Calculated properties

monoclinic Ga2O3, Ga-site Hg (Hg_Ga), on Ga bonded to 6 O at 2.00 Å on average, magnetization 2 μB per cell at charge +1 and 1 μB per cell at charge 0 by HSE06 → configuration coordinate displacement ΔQ for the +1/0 transition 2.04 amu^½ Å, maximum atomic displacement between charge states +1 and 0 0.19 Å
a-Al2O3 slab with 7.2 surface OH per nm², reaction [C2H2N3]H* + MoCl5 → [C2H2N3]MoCl4* + HCl at a full inhibitor layer of 1,2,4-triazole (bound by triazole + OH* → C2H2N3* + H2O; 2.7 per nm²), less one molecule per cell,, in-plane cell area 1.11 nm², pressure of the gas 10 Pa by transition-state theory on r²SCAN+rVV10 (remark: not checked against measurements; an unconfirmed saddle; one patch of a glass that a learned potential made; the slab has a lower form; with estimated vibrations) → base-10 logarithm of the Arrhenius A factor for reaction from the adsorbed precursor state in s⁻¹ at 400 °C 13.2, log10(k/s⁻¹) from the adsorbed state at 400 °C -9.9
pair of neutral Co and La atoms in vacuum, lowest state found, E(AB) − E(A) − E(B) by scalar-relativistic CCSD(T) (remark: not checked against measurements) → interatomic potential at 0.45 Å 3046.9 eV, interatomic potential at 0.5 Å 2168.6 eV, interatomic potential at 0.6 Å 1178.9 eV, interatomic potential at 0.7 Å 684.6 eV, interatomic potential at 0.8 Å 401.6 eV, interatomic potential at 0.9 Å 233.8 eV
C substitutional at the Te site of freestanding single-layer GaTe by r²SCAN+rVV10 (remark: such values missed their lab check) → trap level E_t − E_v (-1/-2) 2.48 eV, trap depth E_c − E_t (-1/-2) -0.63 eV, vacuum-aligned ε(-1/-2) -3.06 eV
HfO2 [Pca21], Hf-site Al (Al_Hf), charge +1, spin 1, about C1 symmetry, nucleus: O with 1 Al at 1.95 Å and 2 Hf at 2.05 to 2.20 Å, 2.42 Å from the atom with the most spin by DD-PBE0 on HSE06 geometries (remark: a lower, rearranged state exists; the electron may be partly the host's own) → ¹⁷O A_iso -14.7 MHz, A_dip(¹⁷O) (A∥ = A_iso + 2A_dip) -10.1 MHz, oxygen-17 quadrupole coupling constant (QCC) -1.93 MHz, Voronoi spin population of the atom 0.166 electrons
bare Mo(110) vs. a-SiO2 (4.1 OH/nm²), initial uptake of (cyclopentadienyl)tris(dimethylamido)hafnium with no inhibitor, under 10 Pa of precursor by transition-state theory on rev-vdW-DF2//r²SCAN+rVV10 (no better than guessing on published processes) (remark: this method missed its lab check on sticking probabilities; first steps on ideal surfaces, not a film's selectivity; one patch of a glass that a learned potential made; the slab has a lower form; this approach missed its lab check on selectivity; uptake on Mo(110) may be too high) → log10 of the uptake rate ratio of Mo(110) to SiO2 at 150 °C 0.0, log10 of the uptake rate ratio of Mo(110) to SiO2 at 250 °C 0.0, log10 of the uptake rate ratio of Mo(110) to SiO2 at 350 °C 0.0
gas-phase reaction CH3CH(CH3)NCCHNC(CH3)CH3 → CH3C(CH3)NCH + CH3CH(CH3)NC by a collision-limit estimate on CCSD(T)//PBE0-D3(BJ) with Lindemann falloff (remark: not checked against measurements) → log10 of the upper-bound first-order rate constant (s⁻¹) at 300 °C under 100 Pa of N2 3.3
the gas-phase reaction Si(CH3)3(N(CH3)2) + Si(OH)(CH3)(OSiH3)2 → Si(CH3)(OSiH3)2(OSi(CH3)3) + HN(CH3)2, second reactant: a molecular model of a silanol beside a methyl; surface modeled: a low-k organosilicate by transition-state theory with Eckart tunneling on r²SCAN-D4//ωB97X-D3(BJ) (remark: not checked against measurements; part of the path wasn't followed, so the barrier may be higher) → log10 of the bimolecular rate constant in cm³/(molecule·s) at 100 °C (high-pressure limit) -21.7, log10 of the bimolecular rate constant in cm³/(molecule·s) at 200 °C (high-pressure limit) -20.9, log10 of the bimolecular rate constant in cm³/(molecule·s) at 300 °C (high-pressure limit) -20.3, log10 of the bimolecular rate constant in cm³/(molecule·s) at 400 °C (high-pressure limit) -19.9
clean CoSi2(111) surface with Si–Co–Si trilayer termination, surface Co atom (bonded to H and 7 Si; 0.6 Å below the adsorbate-free surface's top heavy atom) beside reacted HBr (split into Br (on Co and Si) and H (on Co)), surface coverage 0.91 nm⁻² by PBEsol ΔSCF on r²SCAN+rVV10 geometries (remark: its lab check passed, but had no case like this; its calibration, in a metal, may not carry over; other products may be lower) → Co 2p3/2 core-electron binding energy (CEBE) from E_F on a scale anchored to one measured line 778.58 eV
PSG with a cation fraction P/(P + Si) of 1/9 (model Si32P4O74), one Ar atom, single-cell bottleneck in a ring containing 8 silicon, 2 phosphorus and 10 oxygen atoms, center-to-nearest-atom distance 2.11 Å in the pristine glass, closest approach 2.81 Å between Ar and O by transition-state theory on r²SCAN+rVV10 (remark: not checked against measurements; the glass is a bond-switching model; uncertain by an order of magnitude or more; a real film may be far more permeable) → decadic logarithm of the gas permeability coefficient in mol·m⁻¹·s⁻¹·Pa⁻¹ for that cell at infinite dilution and 25 °C -30.6, decadic logarithm of the gas permeability coefficient in mol·m⁻¹·s⁻¹·Pa⁻¹ for that cell at infinite dilution and 200 °C -24.5, decadic logarithm of the gas permeability coefficient in mol·m⁻¹·s⁻¹·Pa⁻¹ for that cell at infinite dilution and 400 °C -21.4, decadic logarithm of the gas permeability coefficient in mol·m⁻¹·s⁻¹·Pa⁻¹ for that cell at infinite dilution and 900 °C -18.2
interstitial O in a stack with an a-HfO2 dielectric and Ru(0001) top and bottom electrodes, 3.5 Å deep in the electrode from interface 1, areal density 10.5×10¹³ cm⁻² by r2SCAN (remark: one site in one model) → d(O–Ru), shortest bond of the O atom 1.9 Å, Bader charge of the O atom -0.98 e
a (100) superlattice of rutile TiO2 and SiO2, 3 and 1 cation planes in turn, stress-free, space group P2/m, the ideal rutile cell's axes, single domain at 0 K and fixed strain by r²SCAN+rVV10 with PBEsol's Born charges and ε∞ (remark: this method missed its lab check; undoped rutile TiO2 comes out much too soft) → isotropic average of the static dielectric tensor 82.6, out-of-plane static dielectric constant 47.0, zero-frequency relative permittivity along a 47.1, b-axis static dielectric constant 51.7, static dielectric constant along c 149
gas-phase dissociative electron attachment e⁻ + MoCp2(NH2)2 → MoCp2(NH2)⁻ + NH2 by r²SCAN-D4//ωB97X-D3(BJ) (remark: not checked against measurements) → thermochemical onset at 0 K 1.46 eV
O_i in a-In-Ga-Zn-O (In:Ga:Zn = 1:1:2), site hosting a peroxide anion at net defect charge 0, cation–O distances 1.93 Å (Ga) and 2.19 Å (In) for one atom, 2.07 Å (In) and 2.20 Å (Zn) for the other by r2SCAN (remark: a learned potential made the glass; not checked against measurements, and a related check on crystals missed; a single hole may be bound too weakly; one site in one model) → trap depth E_c − E_t (0/-1) 0.73 eV, trap depth E_c − E_t (-1/-2) 0.81 eV, acceptor ionization energy (0/-1) 0.65 eV, trap level E_t − E_v (-1/-2) 0.56 eV
gas-phase reaction TiCl(OiPr)3 → TiCl(OiPr)2 + OiPr by a collision-limit estimate on PBE0-D3(BJ) (remark: not checked against measurements) → log10 of the upper-bound first-order rate constant (s⁻¹) in the high-pressure limit at 200 °C -22.6, log10 of the upper-bound first-order rate constant (s⁻¹) in the high-pressure limit at 300 °C -15.1, log10 of the upper-bound first-order rate constant (s⁻¹) in the high-pressure limit at 400 °C -9.8
amorphous InZnO_x (In/Zn = 1/1), O atom (bonded to 3 In and 1 Zn; 3.01 Å from the defect) at an O vacancy (charge 0; the missing O was bonded to 1 In and 3 Zn; nearest metals Zn at 1.4 Å, Zn at 1.8 Å, Zn at 1.9 Å, In at 2.3 Å and Zn at 3.0 Å) by r2SCAN (remark: not checked against measurements; a learned potential made the glass; with the core hole its sign may differ) → initial-state ΔBE(O 1s) vs. the O mean in the defect-free film -0.52 eV, initial-state contribution to the O 1s binding energy shift, referenced to the same atom with no defect present 0.09 eV